[HSE06 hybrid DFT] orthorhombic hafnium oxide in Pca2_1, complex of Ti replacing Hf and interstitial H, charge 0, spin 1/2, about C1 symmetry, nucleus: Ti with 7 O at 2.08 to 2.34 Å and 1 H at 2.30 Å, part of the defect and with the most spin (remark: the electron may be partly the host's own): Voronoi spin population of the atom = 0.906 electrons, atomic s spin population ρ_s (PAW sphere) = 0.005 electrons, net p-electron spin within the atom's projector augmented-wave sphere = 0.007 electrons, integrated d spin density inside the atomic PAW sphere = 0.879 electrons
[HSE06 hybrid DFT] 4H-SiC in P63mc, B on C's site next to Si on C's site, 4H polytype, charge 0, spin 1/2, on the quasi-cubic site of C and the quasi-cubic site of C, about C1 symmetry, nucleus: Si with 4 C at 1.88 to 1.89 Å, 4.78 Å from the atom with the most spin: Voronoi spin population of the atom = 0.010 electrons, atomic s spin population ρ_s (PAW sphere) = 0.001 electrons, net p-electron spin within the atom's projector augmented-wave sphere = 0.004 electrons, integrated d spin density inside the atomic PAW sphere = 0.002 electrons